amorphous-phase Ga2O3, O atom (bonded to 3 Ga; 2.73 Å from the defect) at an O vacancy holding one H (charge -1; as H on metal; the missing O was bonded to 4 Ga; nearest metals Ga at 1.2 Å, Ga at 1.5 Å, Ga at 3.2 Å, Ga at 3.4 Å and Ga at 3.4 Å)
functional: LAK on r²SCAN geometries
remark: such values missed their lab check; a learned potential made the glass; metals trap two of the electrons, and in HSE06 such forms are almost never as stable as charge +1
¹⁷O C_Q: 6.57 MHz

a single W adatom on Ir(100)
functional: transition-state theory on r²SCAN+rVV10
remark: this method missed its lab check on barriers; the prefactor is assumed, and may be tenfold off
Γex per path for adatom exchange with a surface atom at 25 °C: 8.3e-05 s⁻¹
Γex per path for adatom exchange with a surface atom at 100 °C: 0.17 s⁻¹
Γex per path for adatom exchange with a surface atom at 250 °C: 980 s⁻¹
Γex per path for adatom exchange with a surface atom at 400 °C: 120000 s⁻¹

sinoite (Si2N2O), silicon vacancy defect, charge +1, spin 1/2, about C1 symmetry, nucleus: N with 3 Si at 1.72 to 1.74 Å, 2.48 Å from the atom with the most spin
functional: HSE06 hybrid DFT
remark: the state is in doubt
isotropic part of the nitrogen-14 hyperfine tensor: 11.3 MHz
¹⁴N dipolar HFCC A_dip (A∥ = A_iso + 2A_dip): 10.3 MHz
¹⁴N nuclear quadrupole coupling constant: -1.16 MHz
EFG asymmetry parameter η: 0.02
local spin population from Voronoi analysis: 0.182 electrons
net s-electron spin within the atom's projector augmented-wave sphere: 0.007 electrons

the aqueous cleavage of the Si-O bond of SiF3-OAs(OH)2 (a cluster model of arsenic-doped oxide) by water, 3 further explicit waters, in pure water, associative path
functional: ωB97M-V/SMD//B3LYP-D4
remark: this method missed its lab check
ΔGRC relative to isolated reactants (T = 25 °C): 17.2 kJ mol⁻¹
ΔG_TS1 relative to the sum of the isolated reactants (Si–O bond making, T = 25 °C): 26.0 kJ mol⁻¹
Gibbs free energy at 25 °C of adduct intermediate Int1 referenced to the infinitely separated reactants: 14.2 kJ mol⁻¹
Gibbs energy ΔG of the 2nd intermediate (addition complex) relative to the infinitely separated reactants at 25 °C: 7.7 kJ mol⁻¹
relative free energy ΔG of the adduct INT3 at 25 °C with the separated reactants as reference: 22.1 kJ mol⁻¹
Gibbs free energy of the fourth transition state (Si-O bond cleavage) relative to the separated reactants at 25 °C: 24.8 kJ mol⁻¹